First-principles data

Compound & Symmetry & Method & V/N [Å^3/atom] \\
\hline
CdI2-type hafnium(IV) sulfide & - & r²SCAN+D4 & 23 \\
zincblende magnesium selenide & - & r²SCANh & 26 \\
trigonal TiNb$_2$C$_3$ & P$\bar{3}$m1, No. 164 & r²SCAN+rVV10 & 11 \\
orthorhombic Sc$_2$Sn$_5$ & Pmmn, No. 59 & DFT (PBEsol) & 23 \\